First-principles data

crystal; space group; case; experiment; theory; remark; result
Zn3SSe2; Cmc2_1; -; -; GGA-PBEsol; -; "minimum optical phonon frequency ω_min at the Γ point (imaginary modes negative) 56.16 cm-1; direction-averaged lattice contribution to the thermal conductivity at 300 K 14.49 W m⁻¹ K⁻¹; orientation-averaged phonon thermal conductivity at 300 K for isotopically pure material 15.05 W m⁻¹ K⁻¹"
Li2SiSe3; Cc; -; -; HSE06; -; "lattice parameter a 6.841 Å; unit-cell parameter b 12.53 Å; lattice parameter c 6.598 Å; crystallographic density Dx 3.367 g/cm³; average nearest-neighbour interatomic distance 2.337 Å; interaxial angle β in the conventional cell 103.5 degrees"
Cd2Mg3Sr; P6/mmm; -; -; GGA-PBEsol; -; "minimum optical phonon frequency ω_min at the Γ point (imaginary modes negative) 72.90 cm-1; basal-plane resistivity due to electron-phonon scattering at 300 K 16.93 uOhm cm; c-axis electron-phonon resistivity at 300 K 13.61 uOhm cm; electron-phonon coupling strength λ 0.351; conduction-electron mean free path at 300 K 9.826 nm"
SnZnCu2S3Se; P1; uniaxial [010] strain of -1%; -; r2SCANh; -; theoretical VBM–CBM gap 1.03 eV
AuAs; P-3m1; -; -; LDA; doubtful; average band velocity magnitude at EF 7.930 10⁵ m/s
Pd2PtAg; P4/mmm; -; -; optB88-vdW; doubtful; "DOS within ~0.2 eV of EF 1.064 states/eV per atom; average band velocity magnitude at EF 3.169 10⁵ m/s"
Ga2CuRu; P4/mmm; -; -; r²SCAN; -; "elastic stiffness c44 92.89 GPa; Drude plasma energy ħω_p averaged over directions 6.176 eV; basal-plane Drude plasma energy ħω_p 6.521 eV; Drude plasma frequency for light polarized along c 5.421 eV; ρ0λ averaged over transport directions 9.413 10⁻¹⁶ Ω m²; bulk resistivity × MFP, basal plane 8.497 10⁻¹⁶ Ω m²"
SrPtAl2; R3m; -; -; PET-OMat-S (machine-learned potential); -; atomic volume 23.8 Å³/atom
Ni3Rh2; I4/mmm; -; -; r²SCAN; doubtful: two programs disagree under PBEsol; net spin moment 0.88 μ_B/atom
HgSn2MgTe4; P2/m; -; -; TASK; -; DOS within ~0.2 eV of EF 0.270 states/eV per atom
K2CdSnS4; I-42m; at 4.5 GPa; K2CdSnS4 (monoclinic) at ambient pressure: band gap 2.2 eV; LDA; -; theoretical VBM–CBM gap 2.22 eV
Ag2FeInO4; C2/m; -; -; GGA-PBEsol; -; Fe-site bond length averaged over the 6 nearest neighbours 2.050 Å
Hf2CSe; R3m; -; -; r²SCAN; -; ρ0 × λ (∥ c) 66.09 10⁻¹⁶ Ω m²
Hf3SeS; Cmcm; -; -; PET-OMat-S (machine-learned potential); -; bulk modulus K 39 GPa
Ba4As2HBr; R-3m; -; -; LDA; doubtful: it relaxed to a cell whose proportions differ from the given one's by over 8%; atomic volume 31.5 Å³/atom
TiSi; Cmcm; -; -; PET-OMAD-S (machine-learned potential); -; bulk modulus K 144 GPa
BiTa2K3O9; P-3m1; -; -; r²SCAN; doubtful; directionally averaged hole effective mass (harmonic mean) 1.419 m0
WNb; Fd-3m; -3% uniaxial deformation along [001], cell otherwise fixed; -; GGA-PBEsol; -; "DOS within ~0.2 eV of EF 0.586 states/eV per atom; average band velocity magnitude at EF 7.983 10⁵ m/s; E(ε) − E(0) 20.48 meV atom⁻¹; uniaxial stress (tension positive) -13.85 GPa"
AuPS2; Pm; under biaxial strain of +2% in the (100) plane; -; r2SCAN+D3(BJ); without LO-TO splitting; maximum zone-center phonon frequency (no LO-TO splitting) 585 cm-1
Au2Fe3MnC2; Pm; -; -; r2SCAN+rVV10; -; net spin moment 1.06 μ_B/atom
Ni2LaMgSb2; P-3m1; -; -; SCAN; -; DOS within ~0.2 eV of EF 0.496 states/eV per atom
PbPt2Ti2Si; R3m; -; -; PET-OMat-S (machine-learned potential); -; atomic volume 19.1 Å³/atom
Ti2Si3C5; P3m1; -; -; SCAN; -; directionally averaged hole effective mass (harmonic mean) 0.545 m0
Hg3MgTe4; P3m1; -; -; B3PW91; -; theoretical VBM–CBM gap 0.71 eV